First-principles data

With PBEsol+D3(BJ)-ATM, we obtain for 1T-NbTe2 [P-3m1] a density of states within about 0.2 eV of the Fermi level of 0.614 states/eV per atom and a mean Fermi velocity of 4.905 10⁵ m/s.

Calculations on Sc$_{4}$Te$_{3}$Se [Cmmm] (-2.4% uniaxial strain along [100]) with TASK yield a density of states within about 0.2 eV of the Fermi level of 0.571 states/eV per atom.

Calculations on AlZn$_{3}$La [I4mm] (at 2 GPa) with PBEsol yield a density of states within about 0.2 eV of the Fermi level of 0.437 states/eV per atom.

With HSE06, we obtain for Sn$_{3}$CoSc$_{3}$Ge$_{2}$ [P-62m] a density of states within about 0.2 eV of the Fermi level of 0.648 states/eV per atom.

With PBEsol, we obtain for Mg$_{3}$Co$_{2}$ [P-3m1] (on the lattice of Co2In3) a density of states within about 0.2 eV of the Fermi level of 1.287 states/eV per atom, a spin polarisation near the Fermi level of -62.21 %, an elastic constant C11 of 17.49 GPa, an elastic constant C12 of 142.2 GPa, an elastic constant C13 of 29.04 GPa and an elastic constant C33 of 87.42 GPa.

Calculations on MoNbS$_{4}$ [R3m] (+3% shear strain between [11-20] and [1-100]) with LDA yield a density of states within about 0.2 eV of the Fermi level of 0.446 states/eV per atom.

With LDA, we obtain for TaPtSe4 [P2/m] (at 1 GPa) a density of states within about 0.2 eV of the Fermi level of 0.523 states/eV per atom.

With optB86b-vdW, we obtain for Ti6O [P-31m] (+2% uniaxial strain along [0001]) a density of states within about 0.2 eV of the Fermi level of 0.823 states/eV per atom.

With LDA, we obtain for IrNb$_{5}$ [Cmmm] a density of states within about 0.2 eV of the Fermi level of 0.606 states/eV per atom.

With HSE06, we obtain for Ga$_{4}$Ta$_{2}$Sc [I4/mmm] a density of states within about 0.2 eV of the Fermi level of 0.286 states/eV per atom, a shear modulus (Hill average) of 83.00 GPa, a Young's modulus (Hill average) of 207.2 GPa, an elastic constant C11 of 215.7 GPa, an elastic constant C12 of 116.6 GPa and an elastic constant C13 of 69.21 GPa.

With r²SCAN, we obtain for MoTi$_{3}$C$_{3}$N [R3m] (-0.75% biaxial strain in the (10-10) plane) a density of states within about 0.2 eV of the Fermi level of 0.360 states/eV per atom, an energy relative to the unstrained cell of 2.261 meV/atom and a mean in-plane stress, positive in tension of -4.881 GPa.

With r²SCAN+D3(BJ), we obtain for 2H-NbS2 [P63/mmc] (+2% uniaxial strain along [11-20]) a density of states within about 0.2 eV of the Fermi level of 0.902 states/eV per atom, an energy relative to the unstrained cell of 3.534 meV/atom and a uniaxial stress, positive in tension of 3.042 GPa.